RbZnI3 [C2/m], (001) surface, 5.8 Å film; HSEsol (remark: doubtful: it includes the strain energy of another functional's geometry); surface energy: 0.0 J/m²
PbCdSn2Te4 [C2/m], (010) surface plane, 6.6 Å film; HSE06 hybrid DFT (remark: doubtful: it includes the strain energy of another functional's geometry); surface energy: 0.3 J/m²
Mg4ZnSn3 [P4/mmm], (110) surface plane, 9.1 Å film; HISS (remark: doubtful: it includes the strain energy of another functional's geometry); surface energy: 0.6 J/m²
V2MoMn [F-43m], (110) surface plane, 6.2 Å film; HSE06 hybrid DFT (remark: doubtful: it includes the strain energy of another functional's geometry); surface energy: 3.3 J/m²
Pd2AsSe [P21/c], (001) surface plane, 5.7 Å film; r²SCAN+rVV10 (remark: doubtful: it includes the strain energy of another functional's geometry); surface energy: 1.0 J/m²
K2NaNbSe4 [I-42m], (100) surface plane, 4.0 Å film; DFT (PBEsol); surface energy: 0.2 J/m²
KMnSb [P4/nmm], (100) surface plane, 9.1 Å film; r2SCAN meta-GGA (remark: not the ground state; doubtful: it includes the strain energy of another functional's geometry); surface energy: 0.5 J/m²
PdNi3 [R-3m], (11-20) surface plane, 5.1 Å film; r2SCAN meta-GGA; surface energy: 2.0 J/m²
Pt7Ag4 [C2/m], (100) surface plane, 8.9 Å film; HISS (remark: doubtful: it includes the strain energy of another functional's geometry); surface energy: 1.4 J/m²
UWC2 [Pnma], (100) surface plane, 11.2 Å film; LDA (VWN) (remark: doubtful: it includes the strain energy of another functional's geometry); surface energy: 3.9 J/m²
RuNi4Al5 [P4/mmm], (110) surface, 8.3 Å film; r²SCAN+rVV10; surface energy: 2.1 J/m²
NbNi [P4/mmm], (110) surface plane, 5.7 Å film; PET-OMat-S (machine-learned potential); surface energy: 2.2 J/m²
Sc2Zr3N4 [P-3m1], (10-10) surface plane, 5.6 Å film; MACE-MPA-0 (machine-learned potential); surface energy: 2.1 J/m²
KAu3Sn3 [Pmmn], (100) surface plane, 7.0 Å film; PET-OMAD-S (machine-learned potential); surface energy: 0.5 J/m²
K2MgH4 [I4/mmm], (001) surface plane, 13.4 Å film; PBEsol+D3(BJ); surface energy: 0.3 J/m²
WCo [R-3m], (10-10) surface plane, 5.4 Å film; DFT (PBEsol); surface energy: 2.9 J/m²
LaNiGa [P63/mmc], (11-20) surface plane, 6.4 Å film; PET-OMat-S (machine-learned potential); surface energy: 1.1 J/m²
RhPt4Al5 [P4/m], (101) surface plane, 11.3 Å film; HISS (remark: doubtful: it includes the strain energy of another functional's geometry); surface energy: 1.7 J/m²
PtNi3Si4 [P21/m], (010) surface plane, 8.5 Å film; DFT (PBEsol); surface energy: 1.9 J/m²
V2IrC [R3m], (11-20) surface plane, 4.2 Å film; SevenNet-0 (machine-learned potential); surface energy: 3.0 J/m²
Mn2IrAl [F-43m], (110) surface, 8.3 Å film; DFT (PBEsol) (remark: doubtful); surface energy: 2.7 J/m²
Ca3Bi2Sb [P63/mcm], (10-10) surface plane, 21.5 Å film; r²SCAN+SOC (remark: doubtful: it includes the strain energy of another functional's geometry); surface energy: 0.6 J/m²
Sc2WBiO8 [Cmmm], (010) surface plane, 10.3 Å film; r²SCAN+rVV10; surface energy: 0.8 J/m²
Ti2Ga3 [P4/m], (110) surface plane, 8.8 Å film; HSE06 hybrid DFT (remark: doubtful: it includes the strain energy of another functional's geometry); surface energy: 2.2 J/m²